Simulation summary

1. BaV2As2O11 (R-3m): HSE06 calculated E_gap 1.72 eV
2. VPtGe (P21/m), +1.5% biaxial strain in the (100) plane: HSE06 calculated E_gap 0.00 eV
3. SrZn3O4 (Pm-3m): HSE06 calculated E_gap 1.57 eV
4. BaZn3Si (I4mm): HSE06 calculated E_gap 0.00 eV
5. Sc2InAl3N6 (P-3m1): SCAN0 calculated E_gap 3.40 eV
6. ordered SnCd2Se0.5Te2.5 (P3m1): PBEsol calculated E_gap 0.00 eV
7. ordered CdS0.5Se0.5 (I41/amd): PBEsol calculated E_gap 0.00 eV
8. Rb2SeCl4I2 (I4/mmm): r2SCAN calculated E_gap 1.70 eV